LDA predicts that neutral V(Zn) (next to 4 S) in Cd2Zn2S3Se [P2, #3] (32 atoms per supercell, pure elements as reference) (remark: doubtful: it includes the strain energy of another functional's geometry) has a formation energy of 3.93 eV.

r²SCAN predicts that neutral V(K) in TlSe-type KInS2 (32 atoms per supercell, pure elements as reference) has a formation energy of 3.75 eV.

r²SCAN+rVV10 predicts that neutral V(Ga) (next to 4 P) in Ga8P3As2Sb3 [P3m1, #156] (48 atoms per supercell, pure elements as reference) has a formation energy of 4.18 eV.

BEEF-vdW predicts that a neutral Fe vacancy (site 2 of 2) in angelellite (Fe4As2O11) [P-1] (34-atom cell, from the pure elements) (remark: not the ground state; doubtful: it includes the strain energy of another functional's geometry) has a formation energy of 3.75 eV.

HSE06 predicts that a neutral P-on-N antisite (site 2 of 2) in In3NPSb [Cm] (36-atom cell, from the pure elements) (remark: doubtful: it includes the strain energy of another functional's geometry) has a formation energy of -1.71 eV.

PBEsol predicts that neutral Al(Cu) (next to 6 Al and 8 Cu) in Cu4Al3 [R-3, #148] (28-atom supercell, Cu-rich conditions) has a formation energy of 1.12 eV.

LDA gives neutral V(Fe) in FeSeS [P2_1/c, #14] (24 atoms per supercell, pure elements as reference) (remark: doubtful: it includes the strain energy of another functional's geometry) a formation energy of 2.59 eV.

PBEsol gives a neutral Ge vacancy (site 3 of 3) in SrGe2O5 [P-1] (48-atom cell, from the pure elements) a formation energy of 8.86 eV.

MACE-MPA-0+D3(BJ) (machine-learned potential) predicts that neutral Ga(Te) (site 2 of 4) in In3GaTe2Se2 [P3m1, #156] (48 atoms per supercell, pure elements as reference) has a formation energy of 1.53 eV.

vdW-DF3-opt2 predicts that a neutral C interstitial in SrAgSi [P63/mmc] (24-atom cell, from the pure elements) (remark: doubtful: it includes the strain energy of another functional's geometry) has a formation energy of 2.11 eV.

r²SCAN gives neutral Mn(Sb) in MnSnSb2O8 [Cmmm, #65] (24 atoms per supercell, pure elements as reference) (remark: not the ground state; doubtful) a formation energy of -1.36 eV.

r²SCAN predicts that neutral V(Sc) (site 1 of 3) in Sc5S7 [C2/m, #12] (36-atom supercell, Sc-rich conditions) has a formation energy of 4.08 eV.

r²SCAN gives neutral V(Ni) in CaNi2Ga2 [I4/mmm, #139] (25 atoms per supercell, pure elements as reference) a formation energy of 0.83 eV.

HSE06 gives neutral Hf(Te) (next to 3 Hf) in HfPtTe4 [P-3m1, #164] (24 atoms per supercell, pure elements as reference) (remark: doubtful: it includes the strain energy of another functional's geometry) a formation energy of 4.36 eV.

PBEsol gives neutral V(As) in CsAsH [C2/m, #12] (54 atoms per supercell, pure elements as reference) a formation energy of 1.79 eV.

r²SCAN gives a neutral C vacancy (site 1 of 2) in Zr4C3P [P63/mmc] (48-atom cell, from the pure elements) a formation energy of 1.83 eV.

r²SCAN predicts that neutral V(N) (next to 3 Nb and 3 Zr) in HfZrNbN3 [P-6m2, #187] (48 atoms per supercell, pure elements as reference) has a formation energy of 3.46 eV.

LDA predicts that neutral H(i) in SrPtGa6 [P4/mmm, #123] (32 atoms per supercell, pure elements as reference) (remark: doubtful: it includes the strain energy of another functional's geometry) has a formation energy of 0.16 eV.

HSE06 gives neutral V(Ag) (site 4 of 5) in Ag12CuIn3 [P4/mmm, #123] (32 atoms per supercell, pure elements as reference) (remark: doubtful: it includes the strain energy of another functional's geometry) a formation energy of 0.64 eV.

PBEsol predicts that neutral v(Te) (next to 2 V and 1 Zr) in a sheet of Zr2VTe6 (27 atoms per supercell, pure elements as reference) has a formation energy of 1.62 eV.

HSE06 gives neutral V(F) (site 1 of 2) in Sr6N2OF3 [C2/m, #12] (36 atoms per supercell, pure elements as reference) (remark: doubtful: it includes the strain energy of another functional's geometry) a formation energy of 5.27 eV.

HSE06+D3(BJ) predicts that neutral V(Se) (site 1 of 4) in TiSn2TaSe8 [C2/m, #12] (24 atoms per supercell, pure elements as reference) (remark: doubtful: it includes the strain energy of another functional's geometry) has a formation energy of 1.88 eV.

HSE06 predicts that neutral V(Sn) (next to 6 Ni) in Ni3InSn5 [P6/mmm, #191] (27 atoms per supercell, pure elements as reference) (remark: doubtful: it includes the strain energy of another functional's geometry) has a formation energy of 2.34 eV.

LDA predicts that neutral V(P) (site 6 of 6) in In3AlNP3 [Cm, #8] (48 atoms per supercell, pure elements as reference) (remark: doubtful: it includes the strain energy of another functional's geometry) has a formation energy of 2.08 eV.